Calculated properties

With PET-OMAD-S (machine-learned potential), we obtain for Br1 Cu1 in Pa-3 (external pressure of 6 GPa) a lowest Γ-point phonon frequency excluding acoustic modes (imaginary reported as negative) of 35.13 cm⁻¹.
With DFT-PBE, we obtain for La2 O7 Si2 in Fd-3m (-0.8% uniaxial deformation along [001]) a lowest Γ-point phonon frequency excluding acoustic modes (imaginary reported as negative) of 41.25 cm⁻¹.
With DFT-PBE, we obtain for CdZnSe2 in R3m a lowest Γ-point phonon frequency excluding acoustic modes (imaginary reported as negative) of 42.75 cm⁻¹.
Calculations on ordered AlSb0.5As0.5 in P-4m2 with DFT-PBEsol yield a lowest Γ-point phonon frequency excluding acoustic modes (imaginary reported as negative) of 73.58 cm⁻¹.
Calculations on PbZnSSe in P3m1 with PBE+U yield a lowest Γ-point phonon frequency excluding acoustic modes (imaginary reported as negative) of 27.79 cm⁻¹ and a mean electronic dielectric constant ε_∞ of 7.407.
Calculations on 3C-SiC (biaxially strained by -3% in the (001) plane) with MACE-MPA-0+D3(BJ) (machine-learned potential) yield a lowest Γ-point phonon frequency excluding acoustic modes (imaginary reported as negative) of 784.1 cm⁻¹.
Calculations on Cd5HgSe2Te4 in P3m1 with Stillinger-Weber (force field) yield a lowest Γ-point phonon frequency excluding acoustic modes (imaginary reported as negative) of 25.09 cm⁻¹.
With PET-OMat-S (machine-learned potential), we obtain for Cu2AgIn in F-43m (on the lattice of Li2AgIn) a lowest Γ-point phonon frequency excluding acoustic modes (imaginary reported as negative) of 54.50 cm⁻¹.
Calculations on Ge1 Si1 Sn1 in Cm with GFN1-xTB (tight binding) yield a lowest Γ-point phonon frequency excluding acoustic modes (imaginary reported as negative) of 43.91 cm⁻¹.
Calculations on ordered ZnCl1.5Br0.5 in P3m1 with DFT (LDA) yield a lowest Γ-point phonon frequency excluding acoustic modes (imaginary reported as negative) of 29.13 cm⁻¹.
Calculations on ordered Si0.5Ge0.25Sn0.25 in Pm (biaxially strained by +4.5% in the (010) plane) with DFT-r2SCAN yield a lowest Γ-point phonon frequency excluding acoustic modes (imaginary reported as negative) of 55.64 cm⁻¹.
With DFT-PBE, we obtain for CaMg2Sb2 in P-3m1 (+2.4% uniaxial strain along [1-100]) a lowest Γ-point phonon frequency excluding acoustic modes (imaginary reported as negative) of 73.10 cm⁻¹.